Within SG4, the (100) surface of Tl2HgSiSe4 (space group I-42m) (11.9 Å film) is found to have a surface energy of 0.1 J/m2.
Within SevenNet-0 (machine-learned potential), the rhombohedral Co3Fe(11-20) surface (space group R-3m) (6.2 Å film) is found to have a surface energy of 2.3 J/m2.
the orthorhombic Ga2Co3Ge2(100) surface (space group Immm) (5.8 Å film) was studied in MACE-MPA-0 (machine-learned potential), where its surface energy equals 1.1 J/m2.
the tetragonal La2AsSe(001) surface (space group I41/amd) (9.1 Å film) was studied in r2SCAN+SOC, where its surface energy equals 0.6 J/m2.
the tetragonal Au2Ho(100) surface (space group I4/mmm) (3.7 Å film) was studied in r2SCAN meta-GGA, where its surface energy equals 1.3 J/m2.
Within optB88-vdW, the tetragonal Pt2Ti2Mg(100) surface (space group P4/mbm) (11.3 Å film) (remark: doubtful: it includes the strain energy of another functional's geometry) is found to have a surface energy of 2.3 J/m2.
Within DFT (PBEsol), the monoclinic NiPdPt2Fe2(010) surface (space group Cm) (7.6 Å film) is found to have a surface energy of 2.4 J/m2.
The (101) surface of Cs2SCl4Br2 (space group I4/mmm) (11.9 Å film) was studied in HSE06 hybrid DFT, where its surface energy equals 0.1 J/m2.